Calculated properties

PbNd2Si2S8 [Cc]; r2SCAN, averaged at 300 K, over all directions; mean hole mass 2.40 mₑ
Ca8Nb7O32P [P1], spin-unpolarized; DFT-r2SCAN; density 3.75 g/cm³; cohesive energy 6.06 eV/atom
Pd2InAl [Fm-3m]; DFT-r2SCAN; energy of formation -0.7 eV per atom
RhNb [Pmma]; DFT-r2SCAN; bulk modulus 234 GPa
Al2Sr [Imma]; DFT-r2SCAN; net moment 0.0 μB per atom
ordered Hf0.5Zr0.5N [R-3m]; DFT-r2SCAN; density 10.44 g/cm³; cohesive energy 7.33 eV/atom; states at Fermi level 0.31 per eV per atom
GaSrGe [P6_3/mmc]; DFT-r2SCAN; density 5.11 g/cm³; energy above competing phases -11 meV/atom; cohesive energy 3.47 eV/atom; states at Fermi level 0.33 per eV per atom
WSn7O16 [R-3]; r2SCANh; calculated band gap 0.0 eV
ZnAgBa [P-6m2]; DFT-r2SCAN; energy of formation -0.2 eV per atom
Ru3Ni3Ce2B4 [P2/m]; DFT-r2SCAN; shear modulus 120 GPa; Young's modulus 302 GPa
Zr8PtGe7O32 [C2]; DFT-r2SCAN; net moment 0.0 μB per atom
InSbS2 [P2_1/m]; r2SCAN+rVV10; bulk modulus 39 GPa